Calculated properties

We ran DD-PBE0 on HSE06 geometries on the complex formed by a substitutional Mo impurity at the In site and a substitutional Si impurity at the In site (MoIn–SiIn) in c-In2O3 (charge +2, spin 1, on the In site with 6 O at a mean 2.19 Å and the In site with 6 O at a mean 2.19 Å, about C1 symmetry, nucleus: In with 6 O at 2.11 to 2.35 Å, 3.42 Å from the atom with the most spin) (remark: the isotropic part lacks core polarization) and found that its ¹¹⁵In isotropic hyperfine constant is 78.1 MHz and its b(¹¹⁵In) (A∥ = a + 2b) is 1.66 MHz.